Compound & Symmetry & Case & Theory & Remark & Result & observed \\
\hline
WAs2 & C2/m & - & r²SCAN & - & DOS within ~0.2 eV of E$_{F}$ 0.356 states/eV per atom & - \\
PtFe & Pm-3m & - & GGA-PBE & not the ground state & DOS within ~0.2 eV of E$_{F}$ 1.358 states/eV per atom; ⟨v$_{F}$⟩ 3.160 10⁵ m/s; electron spin polarization in an energy window around E$_{F}$ -79.73 %; maximum spin magnetic moment on a single atom 3.031 μB & PtFe (CuAuI type, P4/mmm): ordered moment 2.8 μB (for Fe, 300 K, ordered, moment parallel to c, neutron diffraction) \\
VTi3Si2Ge2 & Pmmm & - & rSCAN & - & DOS within ~0.2 eV of E$_{F}$ 0.594 states/eV per atom & - \\
B1 zinc telluride & - & - & GGA-PBEsol & - & DOS within ~0.2 eV of E$_{F}$ 0.490 states/eV per atom; ⟨v$_{F}$⟩ 6.713 10⁵ m/s & - \\
ScSbSeTe$_{2}$ & R3m & - & DFT-LDA & doubtful & DOS within ~0.2 eV of E$_{F}$ 0.021 states/eV per atom & - \\
InGa3Te4 & P3m1 & +4.5% biaxial strain in the (0001) plane & PBE+D3(BJ) & doubtful & DOS within ~0.2 eV of E$_{F}$ 0.027 states/eV per atom & - \\
Hf$_{2}$W & Cmmm & - & GGA-PBEsol & - & DOS within ~0.2 eV of E$_{F}$ 1.329 states/eV per atom & - \\
BiAlPAs & P3m1 & at the lattice parameters of InAlPAs & GGA-PBEsol & - & DOS within ~0.2 eV of E$_{F}$ 0.230 states/eV per atom; ⟨v$_{F}$⟩ 6.664 10⁵ m/s & - \\
KNaInHg & P4/nmm & at the lattice parameters of SrNaInHg & GGA-PBE & - & DOS within ~0.2 eV of E$_{F}$ 0.643 states/eV per atom & - \\
Cu$_{3}$Mg$_{2}$CdSb$_{4}$ & P-42m & - & RPBE & - & DOS within ~0.2 eV of E$_{F}$ 0.467 states/eV per atom & - \\
TiNbRh4Al2 & Pmm2 & on the lattice of TiNbCo4Al2 & GGA-PBEsol & - & DOS within ~0.2 eV of E$_{F}$ 0.625 states/eV per atom & - \\
Sn2Si3CGe4 & R3m & at 6 GPa & r²SCAN & - & DOS within ~0.2 eV of E$_{F}$ 0.130 states/eV per atom & - \\
Pd$_{2}$AuAgZn$_{2}$ & P-6m2 & - & GGA-PBE & - & DOS within ~0.2 eV of E$_{F}$ 0.278 states/eV per atom & - \\
C54-titanium disilicide & - & +2.4% biaxial strain parallel to (001) & GGA-PBE & - & DOS within ~0.2 eV of E$_{F}$ 0.366 states/eV per atom; strain energy 15.30 meV per atom; avg. in-plane stress (+ = tension) 6.758 GPa & - \\
K$_{2}$PtF$_{4}$ & I4/mmm & - & SCAN & doubtful & DOS within ~0.2 eV of E$_{F}$ 0.153 states/eV per atom & - \\
PtNi$_{3}$GeSi$_{3}$ & Pm & (010) plane strained biaxially by +2%, remaining dimensions unchanged & GGA-PBEsol & - & DOS within ~0.2 eV of E$_{F}$ 0.336 states/eV per atom & - \\
AuSn4 & Ccce & +2.4% uniaxial strain along [001], other dimensions held & DFT-LDA & - & DOS within ~0.2 eV of E$_{F}$ 0.444 states/eV per atom; uniaxial normal stress (compression negative) 2.332 GPa & - \\
PtNiGeSi & P2$_{1}$ & uniaxial strain ∥ [100]: -1.5% & GGA-PBE & - & DOS within ~0.2 eV of E$_{F}$ 0.431 states/eV per atom; strain energy 0.921 meV per atom; uniaxial normal stress (compression negative) -1.298 GPa & - \\
cesium-I & - & - & revPBE & - & DOS within ~0.2 eV of E$_{F}$ 1.280 states/eV per atom; ⟨v$_{F}$⟩ 5.312 10⁵ m/s & - \\
MoCu5 & Cm & - & GGA-PBE & - & DOS within ~0.2 eV of E$_{F}$ 0.573 states/eV per atom & - \\
PtAgIr$_{3}$ & R3m & - & DFT-LDA & - & DOS within ~0.2 eV of E$_{F}$ 1.125 states/eV per atom & - \\
EuTe (europium telluride) & Fm-3m & - & PBEsol+U & doubtful & DOS within ~0.2 eV of E$_{F}$ 0.052 states/eV per atom; electron spin polarization in an energy window around E$_{F}$ 98.55 % & - \\
HfRhGe & P-62m & uniaxial strain ∥ [0001]: -2% & r²SCAN & - & DOS within ~0.2 eV of E$_{F}$ 0.639 states/eV per atom; strain energy 2.536 meV per atom; uniaxial normal stress (compression negative) -2.615 GPa & - \\
NbAl & Cmmm & - & r²SCAN & - & DOS within ~0.2 eV of E$_{F}$ 0.400 states/eV per atom & - \\